DFT results

Crystal & Case & Method & Remark & Result \\
\hline
the product complex of the gas-phase abstraction Ir(MeCp)(chd) + O → Ir(cyclo[C(CH2)CHCHCHCH])(chd) + OH & triplet; chd: 1,3-cyclohexadiene & ωB97M-V//ωB97X-D3(BJ) & not checked against measurements & enthalpy at 298 K relative to the separated reactants -118.6 kJ/mol \\
[Ir(NH3)5(H2O)]⁴⁺ in the aqueous phase & doublet state, octahedral geometry & B3LYP-D4/C-PCM with no outer waters & - & O-H bond length of the most positive H 0.979 Å; zero-point energy 593.1 kJ/mol; coordination number of Ir 6 \\